Within r²SCAN, a (0001)-oriented layered LiRhO2 surface (space group #166) (half a layer of Li termination above O, from the bulk band edges) is found to have an E_vac − E_VBM of 2.75 eV. The (100) surface of VIrGe (space group F-43m) (ending in VGe over Ir, from the bulk band edges) was studied in HSE06, where its E_vac − E_VBM equals 4.86 eV. a (001)-oriented tetragonal SrRuO4 surface (space group #88) (2 O termination above SrRu, from the bulk band edges) was studied in r²SCAN, where its E_vac − E_VBM equals 5.42 eV. Within HSE06, a (11-26)-oriented rhombohedral BaCa6O(PO4)4 surface (space group #166) (half a layer of O termination above Ca, O, half a layer of O and O, from the bulk band edges) is found to have an E_vac − E_VBM of 6.99 eV.